ZrPtSe2Te2 in P3m1, neutral Zr vacancy (next to 6 Se), 36-atom cell by rVV10 → density of states within about 0.4 eV of the Fermi level 0.411 states/eV per atom
YRhPtSi2 in #119, neutral antisite Si on the Rh sublattice, 25-atom simulation cell by PBEsol → density of states within about 0.4 eV of the Fermi level 0.447 states/eV per atom
VMo4GeSi2 in #15, Al dopant on a Ge site, 1 in every 4 substituted by PBEsol → density of states within about 0.4 eV of the Fermi level 0.609 states/eV per atom
Sc3PdCu8 in #156, neutral Sc monovacancy (next to 12 Cu, 3 Pd and 1 Sc), 36-atom simulation cell by r2SCAN → density of states within about 0.4 eV of the Fermi level 0.572 states/eV per atom
Sr3Ca4Zn in P4/mmm by HSE06 → density of states within about 0.4 eV of the Fermi level 0.934 states/eV per atom
Y5Rh2Au in Fmmm, In substituting for Au, 1 in 4 by PBEsol → density of states within about 0.4 eV of the Fermi level 0.896 states/eV per atom
MgZr3 in #123, neutral antisite Mg on the Zr sublattice (next to 12 Zr), 36-atom simulation cell by r2SCAN → density of states within about 0.4 eV of the Fermi level 0.968 states/eV per atom
Sc2Ga5Al in Pbam, neutral Ga-on-Al antisite, 32-atom cell by r²SCAN+SOC → density of states within about 0.4 eV of the Fermi level 0.348 states/eV per atom